DFT results

Formula	Symmetry	System	Functional	Remark	Result	experiment
orthorhombic zinc silicon nitride	Pna2₁	-	PBE	-	cell volume per atom 10.6 Å³ per atom	-
chalcopyrite LiInS2	I-42d	-	PBE	-	static k value 8.2	-
In4TeS3	-	sheet, +3% biaxial strain in its plane	HSEsol	doubtful	ionisation energy 6.12 eV	-
hexagonal TmMn₆Ga₂Sn₄	P6/mmm	-	PBE	-	cell volume per atom 16.8 Å³ per atom	-
Cd8S4Se3Te	Pm	+2% uniaxial strain along [001]	PBE	doubtful: the gap is so narrow that the bands may be crossed or inverted	calculated energy gap 0.11 eV	-
Al	Fm-3m	-	PBE	-	bulk modulus B 78 GPa	bulk modulus 70 GPa (typical value)
tetragonal Pb₂FeNbO₆	P4/mmm	-	PET-OMat-S (machine-learned potential)	-	cell volume per atom 13.3 Å³ per atom	-
MgCu2ZrO4	P-6m2	-	PET-OMat-S (machine-learned potential)	-	c44 16.63 GPa	-